Computed values

[r2SCAN+rVV10 shifted to the HSE06 gap] C15H13N5O (P-1, #2): photon energy at which the direct absorption coefficient reaches 1 μm⁻¹ = 4.90 eV, computed absorption onset energy minus bandgap = 0.04 eV, photon energy at which the direct absorption coefficient reaches 10 μm⁻¹ = 4.97 eV, direct absorption coefficient at 589 nm = 0.00 per μm, ideal PCE at 0.5 μm absorber thickness (direct transitions only) = 0.0 %
[r2SCAN shifted to the HSE06 gap] BaGeOF4 (Pbcm, #57): photon energy at which the direct absorption coefficient reaches 1 μm⁻¹ = 6.51 eV, computed absorption onset energy minus bandgap = 0.23 eV, photon energy at which the direct absorption coefficient reaches 10 μm⁻¹ = 8.14 eV, direct absorption coefficient at 589 nm = 0.00 per μm, ideal PCE at 0.5 μm absorber thickness (direct transitions only) = 0.0 %
[r2SCAN+rVV10 shifted to the HSE06 gap] NaYGeCl6 (P-31c, #163): photon energy at which the direct absorption coefficient reaches 1 μm⁻¹ = 5.27 eV, computed absorption onset energy minus bandgap = 0.07 eV, photon energy at which the direct absorption coefficient reaches 10 μm⁻¹ = 5.27 eV, direct absorption coefficient at 589 nm = 0.00 per μm, ideal PCE at 0.5 μm absorber thickness (direct transitions only) = 0.0 %
[r2SCAN+U+rVV10 shifted to the HSE06 gap] Cr(BF4)Cl (C2/m, #12): photon energy at which the direct absorption coefficient reaches 1 μm⁻¹ = 4.40 eV, computed absorption onset energy minus bandgap = 0.03 eV, photon energy at which the direct absorption coefficient reaches 10 μm⁻¹ = 7.00 eV, direct absorption coefficient at 589 nm = 0.00 per μm, ideal PCE at 0.5 μm absorber thickness (direct transitions only) = 0.0 %
[r2SCAN+U shifted to the HSE06 gap] MnSiO3 (Pbcn, #60): photon energy at which the direct absorption coefficient reaches 1 μm⁻¹ = 5.28 eV, computed absorption onset energy minus bandgap = 1.09 eV, photon energy at which the direct absorption coefficient reaches 10 μm⁻¹ = 7.06 eV, direct absorption coefficient at 589 nm = 0.00 per μm, ideal PCE at 0.5 μm absorber thickness (direct transitions only) = 0.0 %
[r2SCAN shifted to the HSE06 gap+SOC] Sr2AcPaO6 (P21/c): photon energy at which the direct absorption coefficient reaches 1 μm⁻¹ = 5.61 eV, computed absorption onset energy minus bandgap = 0.71 eV, photon energy at which the direct absorption coefficient reaches 10 μm⁻¹ = 6.54 eV, direct absorption coefficient at 589 nm = 0.00 per μm, ideal PCE at 0.5 μm absorber thickness (direct transitions only) = 0.0 %
[r2SCAN+rVV10 shifted to the HSE06 gap] C29H33BNO2P (P1, #1): photon energy at which the direct absorption coefficient reaches 1 μm⁻¹ = 4.43 eV, computed absorption onset energy minus bandgap = 0.04 eV, photon energy at which the direct absorption coefficient reaches 10 μm⁻¹ = 5.19 eV, direct absorption coefficient at 589 nm = 0.00 per μm, ideal PCE at 0.5 μm absorber thickness (direct transitions only) = 0.0 %
[r2SCAN shifted to the HSE06 gap] alpha-uranophane (CaU2Si2O10(OH)2·5H2O): photon energy at which the direct absorption coefficient reaches 1 μm⁻¹ = 4.26 eV, computed absorption onset energy minus bandgap = 0.29 eV, photon energy at which the direct absorption coefficient reaches 10 μm⁻¹ = 4.33 eV, direct absorption coefficient at 589 nm = 0.00 per μm, ideal PCE at 0.5 μm absorber thickness (direct transitions only) = 0.0 %